Simulation summary

Formula & Space group & System & Functional & Remark & Result & measured \\
\hline
hexagonal Laves phase CaMg$_2$ & - & - & DFT-PBEsol & - & enthalpy of formation -0.12 eV atom⁻¹ & formation enthalpy -40.2 kJ/mol, or -0.139 eV/atom (Laves phase, 298 K, Sn solution calorimetry) \\
Ni7Ag & Fm-3m & - & DFT-r2SCAN & doubtful: it includes the strain energy of another functional's geometry & enthalpy of formation 0.17 eV atom⁻¹ & - \\
Hf$_2$N$_2$O & C2/c, No. 15 & (001) surface, d$_{slab}$ = 4.8 Å & DFT-PBEsol & - & E$_{vac}$ − E$_{VBM}$ 2.66 eV & - \\
MgAl$_2$ & I4$_1$/amd, No. 141 & ε$_{biaxial}$ = +1.5%, strain plane (001) & WC & - & D(E) averaged from about 0.4 eV below to about 0.4 eV above E$_F$ 0.409 states/eV per atom & - \\
HfSnO$_4$ & Cm, No. 8 & neutral tin vacancy (V$_{\mathrm{Sn}}$) (site 2 of 2), simulation box of 36 atoms & HSE06@PBE & - & computed widest DOS gap near the Fermi level E$_F$ 2.268 eV; computed ε(lowest unoccupied) − ε(highest occupied) 1.113 eV; net μ$_{spin}$ per cell 2 μ_B; maximum site-projected spin moment 0.366 μ_B & - \\
HfS2Se2Ta & - & freestanding sheet & DFT (LDA) & doubtful & D(E) averaged from about 0.4 eV below to about 0.4 eV above E$_F$ 0.373 states/eV per atom & - \\
MoGeSi & I4mm, No. 107 & neutral silicon vacancy (V$_{\mathrm{Si}}$), simulation box of 27 atoms & DFT-PBEsol & - & D(E) averaged from about 0.4 eV below to about 0.4 eV above E$_F$ 0.400 states/eV per atom & - \\
Mg$_2$SiO$_4$ & P$\bar{3}$m1, No. 164 & fluorine-on-oxygen substitution (F$_{\mathrm{O}}$) (site 1 of 2), substitution level 1/24 & DFT-r2SCAN & - & lattice parameter a 5.932 Å; unit-cell parameter c 4.878 Å; average nearest-neighbor distance at the doped site 1.919 Å; change in average atomic volume 1.865 % & - \\
ordered In$_{0.5}$Al$_{0.5}$N & I$\bar{4}$2d, No. 122 & (110) surface, d$_{slab}$ = 6.6 Å & DFT (LDA) & doubtful: it includes the strain energy of another functional's geometry & surface energy γ 2.05 J/m2 & - \\
Ga2AlAs3 & Cm & (010) surface, 18.1 Å film & PBE+D3(BJ) & - & E$_{vac}$ − E$_{VBM}$ 4.91 eV & - \\
ordered W$_{0.6}$Mo$_{0.4}$ & Fmmm, No. 69 & (010) surface, d$_{slab}$ = 4.4 Å & DFT-PBEsol & - & surface energy γ 3.27 J/m2 & - \\
Li$_2$GeO$_3$ & Cmc2$_1$, No. 36 & - & DFT-PBEsol & doubtful: it includes the strain energy of another functional's geometry & enthalpy of formation -1.98 eV atom⁻¹ & - \\
HfTiSi4 & F222 & - & DFT-PBE & - & D(E) averaged from about 0.2 eV below to about 0.2 eV above E$_F$ 0.342 states/eV per atom & - \\
ordered AlP$_{0.75}$As$_{0.25}$ & R3m, No. 160 & (11$\bar{2}$0) surface, d$_{slab}$ = 9.8 Å & DFT-PBE & - & E$_{vac}$ − E$_{VBM}$ 5.56 eV & - \\
alpha-LiAlO$_2$ & R$\bar{3}$m, No. 166 & (11$\bar{2}$0) surface, d$_{slab}$ = 9.8 Å & PBE0@PBE & - & E$_{vac}$ − E$_{VBM}$ 7.49 eV & - \\
HfTa$_2$C$_3$ & Immm, No. 71 & - & DFT-r2SCAN & - & D(E) averaged from about 0.2 eV below to about 0.2 eV above E$_F$ 0.261 states/eV per atom & - \\